Calculated properties

rhombohedral Sc₂GaAlN₄ (space group No. 160), at 3 GPa | PBE | lattice constant a 3.075 Å | lattice constant c 29.88 Å | density 4.941 g/cm³ | mean distance to the nearest neighbour 2.150 Å | shortest distance from Al to its first shell of neighbours 2.102 Å | longest distance from Al to its first shell of neighbours 2.104 Å